DFT results

formula; space group; theory; E_form [eV/atom]; observed
La₃VN₅; #140; r2SCAN meta-GGA; -1.43; -
MoNi₉Si₂; #123; r2SCAN meta-GGA; -0.26; -
CeGdH₂Br₄; #187; r2SCAN+rVV10; -1.73; -
Dy₁₂C₆I₁₇; #15; r2SCAN+rVV10; -1.35; -
Li₄Re₃O₈; #166; r2SCAN meta-GGA; -1.88; -
Hf4GeAs; P4/mcc; r2SCAN meta-GGA; -0.79; -
Li₄CoCrO₆; #5; r2SCAN+U; -1.96; -
CaAu₆In; #200; r2SCAN meta-GGA; -0.32; -
calcium orthoborate; #2; r2SCAN meta-GGA; -3.09; Ca3(BO3)2 (R-3c): formation enthalpy -3429.1 kJ/mol, or -3.2309 eV/atom (298 K)
Sc₄Sb₃S; #65; r2SCAN meta-GGA; -1.31; -
SrMn₆As₄; #187; r2SCAN meta-GGA; -0.50; -
Rh₄PdBe₅; #123; r2SCAN meta-GGA; -0.65; -
strontium titanate; #148; r2SCAN meta-GGA; -3.33; SrTiO3 (Pm-3m): formation enthalpy -398.9 kcal/mol, or -3.46 eV/atom
Ti₄FePd₃; #123; r2SCAN meta-GGA; -0.46; -
SrIrAl2; Cmcm; r2SCAN meta-GGA; -0.72; -
FePt₇Cu₄; #12; r2SCAN meta-GGA; -0.18; -